Calculated properties

1. AgBiO₂ (space group Pmc2₁, #26), (110)-oriented surface, 7.0 Å film: DFT (PBE) computed Eg^dir 1.433 eV
2. In₃AlSbP₃ (space group Pmm2, #25): MACE-MPA-0 (machine-learned potential) ΔE_mix vs. Pmm2 In₃AlP₄ and Pmm2 In₃AlSb₄ 27.38 meV atom⁻¹
3. HfMoN2 (space group P-6m2), (11-20) surface, 7.4 Å film: r2SCAN meta-GGA surface energy γ 1.66 J m-2
4. Hf2TiSe4Te2 (space group P3m1): DFT (PBE) (remark: doubtful) electronic DOS in a window of about ±0.4 eV centered on the Fermi energy 0.227 states/eV per atom
5. In₃Ga₃As₂P₃Sb (space group Pm, #6): DFT-LDA (remark: doubtful: it includes the strain energy of another functional's geometry) ΔE_mix vs. Pm In₃Ga₃As₅Sb and Pm In₃Ga₃P₅Sb 3.622 meV atom⁻¹
6. protactinium dicarbide (space group I4/mmm, #139), (001)-oriented surface, 15.2 Å film: r2SCAN meta-GGA E_vac − EF 4.39 eV
7. wurtzite aluminum phosphide (space group P6₃mc, #186), (112̄0)-oriented surface, 11.7 Å film: HSE06@PBE electron affinity 3.61 eV
8. cadmium (space group Fm3̄m, #225), (111)-oriented surface, 17.7 Å film: PW91 E_vac − EF 3.96 eV; vs experimental value: Cd (P63/mmc): work function = 4.1 eV (value at 0 K)
9. WCTe (space group Cmc2₁, #36): PET-OMAD-S (machine-learned potential) (remark: doubtful: it includes the strain energy of another functional's geometry) ΔHf 0.55 eV atom⁻¹
10. ordered Mg₀.₄Zn₀.₆O (space group Imm2, #44), neutral O-site vacancy (site 2 of 3), 30-atom cell: HSE06@PBE computed largest spacing between adjacent energy levels near the Fermi level 2.602 eV, computed HOMO-LUMO gap 2.602 eV; vs experimental value: Mg0.4Zn0.6O (alloy, wurtzite, P63mc): optical gap = 4.35 eV (film, 298 K, approximate, excitonic absorption edge, barrier layers, optical transmittance)
11. HfZrSSe3 (space group Pm), sheet, 2 layers: PBE+D3(BJ) ionization potential 5.62 eV
12. K₂Au₈Sn₃Ge (space group Fmm2, #42): DFT (PBE) mean Ge–neighbor distance (8 nearest neighbors) 2.876 Å